{"compound": "low-density amorphous InGaZnO4 (5.24 g/cm³)", "system": "Zn atom (bonded to 4 O at 1.89 to 2.02 Å), defect-free quenched configuration #4", "method": "HSE06 on r²SCAN geometries", "remark": "such values missed their lab check; a learned potential made the glass; the sign means little, as η is near 1", "quadrupole coupling C_Q of ⁶⁷Zn [MHz]": 20.3}